Calculated properties

With optPBE-vdW, we obtain for B_Ge in Tl2GeSe3 (space group P-1, triclinic) (sublattice concentration 1/6) (remark: doubtful: it includes the strain energy of another functional's geometry) a substitution energy of 1.2 eV.
With r2SCAN, we obtain for Te_i (q = 0) in Cd6MgSe6Te (space group R3m, rhombohedral) (42 atoms per supercell) a maximum host-atom displacement of 1.065 angstrom.
With r2SCAN+D4, we obtain for v_Ga (q = 0) (site 3 of 4) in Ga4BAs5 (space group R3m, rhombohedral) (70-atom simulation cell, with respect to the elemental phases) (remark: doubtful: it includes the strain energy of another functional's geometry) an E_f of 3.4 eV.
Calculations on Br_Te (next to 3 Ta) in TaHfS2Te2 (space group P3m1, trigonal) (dopant: Br, 12.5%) with r2SCAN+D3(BJ) yield a lattice constant a of 3.658 angstrom, a cell length c of 12.80 angstrom, a ⟨d_NN⟩ (dopant site, 3-fold coordination) of 2.859 angstrom and a ΔV_atom/V_atom of 0.520 %.